Calculated properties

| Compound | Space group | Case | Functional | Result |
|---|---|---|---|---|
| SnSi3Ge4 | Amm2 | at 2 GPa | DFT (PBE) | longest distance from Ge to its first shell of neighbours 2.587 Å; change in volume -2.922 % |
| Ge3SiO8 | Cmmm, No. 65 | - | DFT (r2SCAN) | longest distance from Ge to its first shell of neighbours 1.914 Å |
| Si7C3Ge4 | Imm2, No. 44 | - | DFT (PBEsol) | longest distance from Ge to its first shell of neighbours 2.333 Å |
| GeSiO4 | C2, No. 5 | +4.5% biaxial strain in the (001) plane | DFT (PBE) | longest distance from Ge to its first shell of neighbours 1.760 Å; strain normal to the (001) plane -0.803 % |
| Sn2Ge2Se3Te | Pm, No. 6 | -0.75% biaxial strain in the (001) plane | rev-vdW-DF2 | longest distance from Ge to its first shell of neighbours 2.832 Å; strain normal to the (001) plane 0.368 % |
| Sn5Ge3O8 | Imm2, No. 44 | +1.5% biaxial strain in the (001) plane | r2SCAN+rVV10 | longest distance from Ge to its first shell of neighbours 2.076 Å; strain normal to the (001) plane -1.036 % |
| Ge3Si3N8 | C2, No. 5 | +1.2% uniaxial strain along [100] | DFT (PBE) | longest distance from Ge to its first shell of neighbours 1.883 Å; mean transverse strain -0.289 % |
| Si5C4Ge | Cm, No. 8 | +1.6% biaxial strain in the (001) plane | DFT (PBEsol) | longest distance from Ge to its first shell of neighbours 2.303 Å; strain normal to the (001) plane -0.982 % |
| Ge5Si3 | Pmm2, No. 25 | -1.5% uniaxial strain along [100] | DFT (r2SCAN) | longest distance from Ge to its first shell of neighbours 2.449 Å; mean transverse strain 0.272 % |
| PtNiGe2 | Pmn2_1, No. 31 | - | DFT (PBE) | longest distance from Ge to its first shell of neighbours 2.636 Å |
| GeMoO5 | Pmn2_1, No. 31 | -1.5% uniaxial strain along [010] | DFT (PBEsol) | longest distance from Ge to its first shell of neighbours 2.190 Å; mean transverse strain 0.198 % |
| SnGeSiSe6 | P2, No. 3 | -0.8% biaxial strain in the (100) plane | DFT (PBEsol) | longest distance from Ge to its first shell of neighbours 2.411 Å; strain normal to the (100) plane 1.082 % |
| GeSi2O6 | C2 | +0.75% uniaxial strain along [001] | DFT (PBE) | longest distance from Ge to its first shell of neighbours 1.755 Å; mean transverse strain -0.158 % |
| Ti4Si3Ge | Fmmm, No. 69 | - | DFT (r2SCAN) | longest distance from Ge to its first shell of neighbours 2.865 Å |
| RuCo3Ge2Si2 | Cm | -3% biaxial strain in the (001) plane | DFT (PBEsol) | longest distance from Ge to its first shell of neighbours 2.875 Å; strain normal to the (001) plane 2.876 % |
| GeSi5 | C2/m, No. 12 | -3% uniaxial strain along [010] | DFT (LDA) | longest distance from Ge to its first shell of neighbours 2.388 Å; mean transverse strain 0.596 % |
| ZrVSiGe | Pmm2, No. 25 | -1.2% biaxial strain in the (001) plane | DFT (PBEsol) | longest distance from Ge to its first shell of neighbours 2.857 Å; strain normal to the (001) plane 1.838 % |
| Ni4SiGe3 | Pm, No. 6 | +3% biaxial strain in the (100) plane | DFT (PBEsol) | longest distance from Ge to its first shell of neighbours 2.833 Å; strain normal to the (100) plane -2.995 % |
| SnGe2Si3N8 | Pm, No. 6 | +2% uniaxial strain along [001] | DFT (PBE) | longest distance from Ge to its first shell of neighbours 1.890 Å; mean transverse strain -0.548 % |
| CoNi3Ge2Si2 | Pm, No. 6 | -0.75% biaxial strain in the (001) plane | DFT (PBE) | longest distance from Ge to its first shell of neighbours 2.697 Å; strain normal to the (001) plane 0.733 % |
| CoNiGeSi | Pmn2_1, No. 31 | +1.2% uniaxial strain along [010] | DFT (LDA) | longest distance from Ge to its first shell of neighbours 2.690 Å; mean transverse strain -0.563 % |
| Zn2GeSiN4 | P2_1, No. 4 | +3% biaxial strain in the (001) plane | DFT (PBEsol) | longest distance from Ge to its first shell of neighbours 1.892 Å; strain normal to the (001) plane -1.867 % |
| SiGe | Pmma | -3% biaxial strain in the (100) plane | DFT (PBEsol) | longest distance from Ge to its first shell of neighbours 2.415 Å; strain normal to the (100) plane 1.917 % |
| SnGeO4 | P2/c | -1% biaxial strain in the (001) plane | DFT (PBE) | longest distance from Ge to its first shell of neighbours 1.947 Å; strain normal to the (001) plane 0.758 % |